formula; space group; system; theory; magnetic moment [μB per atom]
V2Ti2O7; C2/m; (010) surface, 8.6 Å film; PBEsol; 0.4